amorphous InGaZnO4 (cooled at 3 K/ps), O atom (bonded to 1 In and 2 Zn; 3.72 Å from the defect) at interstitial H (charge -1; as a hydroxyl; nearest metals Zn at 2.2 Å, In at 2.6 Å, Ga at 2.6 Å, In at 2.7 Å and In at 2.8 Å) / r²SCAN (remark: such values missed their lab check; a learned potential made the glass; metals trap two of the electrons, and in HSE06 such forms are almost never as stable as charge +1; includes a lasting rearrangement of the glass) / ¹⁷O quadrupolar coupling constant C_Q: -4.61 MHz / asymmetry parameter η of the electric field gradient tensor: 0.86